r2SCAN predicts that rocksalt tin antimonide [Fm-3m] has a density of states within about 0.2 eV of the Fermi level of 0.379 states/eV per atom and a mean Fermi velocity of 14.66 10⁵ m/s. PBE+U predicts that calcium ferrite (CaFe2O4) has a net moment of 0.00 μB per atom.